Ba5BiSbO2 (P4/mmm); r2SCAN+rVV10; mean Bader basin volume (Ba) 28.8 Å³; mean Bader basin volume (Bi) 60.1 Å³; mean Bader basin volume (Sb) 59.2 Å³; mean Bader basin volume (O) 19.3 Å³
Sc3CoAu (Fmmm); r²SCAN; mean Bader basin volume (Sc) 12.5 Å³; mean Bader basin volume (Co) 26.5 Å³; mean Bader basin volume (Au) 31.5 Å³
Ba2(CO3)F2 (Pbcn); r²SCAN; mean Bader basin volume (Ba) 23.8 Å³; mean Bader basin volume (C) 3.3 Å³; mean Bader basin volume (O) 15.5 Å³; mean Bader basin volume (F) 15.4 Å³
C10H7F3N2O2S (P-1); r2SCAN+rVV10; mean Bader basin volume (C) 9.6 Å³; mean Bader basin volume (H) 6.0 Å³; mean Bader basin volume (O) 18.2 Å³; mean Bader basin volume (N) 13.0 Å³; mean Bader basin volume (S) 5.4 Å³; mean Bader basin volume (F) 15.1 Å³
Na2TlCrF8 (Cmmm); r2SCAN+U; mean Bader basin volume (Na) 7.9 Å³; mean Bader basin volume (Tl) 16.1 Å³; mean Bader basin volume (Cr) 7.6 Å³; mean Bader basin volume (F) 15.7 Å³
Mg30ZnNbO32 (P4/mmm); r²SCAN; mean Bader basin volume (Mg) 4.5 Å³; mean Bader basin volume (Zn) 8.3 Å³; mean Bader basin volume (Nb) 13.7 Å³; mean Bader basin volume (O) 14.0 Å³
Bi3InS6 (Cmc21); r2SCAN+rVV10; mean Bader basin volume (Bi) 21.9 Å³; mean Bader basin volume (In) 19.3 Å³; mean Bader basin volume (S) 27.8 Å³
CuPdSe4 (C2/m); r²SCAN; mean Bader basin volume (Cu) 12.0 Å³; mean Bader basin volume (Pd) 15.7 Å³; mean Bader basin volume (Se) 22.4 Å³
BaSbSe3 (P21/c); r2SCAN+rVV10; mean Bader basin volume (Ba) 28.5 Å³; mean Bader basin volume (Sb) 22.7 Å³; mean Bader basin volume (Se) 33.5 Å³
silver indium sulfide (P3m1); r2SCAN+rVV10; mean Bader basin volume (Ag) 21.9 Å³; mean Bader basin volume (In) 20.0 Å³; mean Bader basin volume (S) 27.9 Å³
CuZnAl (P2_1/m); r²SCAN; mean Bader basin volume (Cu) 15.5 Å³; mean Bader basin volume (Zn) 14.7 Å³; mean Bader basin volume (Al) 9.9 Å³
double perovskite barium lutetium tantalate; r²SCAN; mean Bader basin volume (Ba) 22.5 Å³; mean Bader basin volume (Lu) 11.3 Å³; mean Bader basin volume (Ta) 8.8 Å³; mean Bader basin volume (O) 13.7 Å³